First-principles data

With HSE06 hybrid DFT, we obtain for Ba3AlS5 in I4/mcm a theoretical band gap of 0.00 eV.
With r2SCAN+rVV10, we obtain for C2H8N10O4 in P21/c an effective electron mass at 16° to the [10−1] direction of 7.5 m0, a CB effective mass me* at 23° from the a* direction of 13 m0 and a me*[010] of 15 m0.